Computed values

Al2ReV2Si4 (C222) was studied in PBEsol, where its net magnetic moment equals 0.00 μB/atom. Within r2SCAN+rVV10, ZrCl4 (P2/c) is found to have a net magnetic moment of 0.00 μB/atom. LuBiMoO6 (Pca21) was studied in r2SCAN, where its net magnetic moment equals 0.00 μB/atom. V2ZrO6F2 (C2/m) was studied in r2SCAN+D4, where its net magnetic moment equals 0.00 μB/atom. Within r2SCAN, NaHTe (P21/m) is found to have a net magnetic moment of 0.00 μB/atom. CdPtBa (F-43m) was studied in r2SCAN+rVV10, where its net magnetic moment equals 0.00 μB/atom. Mn3SnTe4 (R-3m) was studied in r2SCAN+rVV10, where its net magnetic moment equals 0.00 μB/atom. Within r2SCAN+rVV10, Tl3SbS3 (R3m) is found to have a net magnetic moment of 0.00 μB/atom. CuLi2P2 (P4/mbm) was studied in r2SCAN, where its net magnetic moment equals 0.00 μB/atom. RaAuO2 (P4/mmm) was studied in r2SCAN+rVV10, where its net magnetic moment equals 0.00 μB/atom. CoNaC4O4 (P-43m) was studied in r2SCAN, where its net magnetic moment equals 0.00 μB/atom. Within PBEsol, CuS (P-6m2) is found to have a net magnetic moment of 0.00 μB/atom.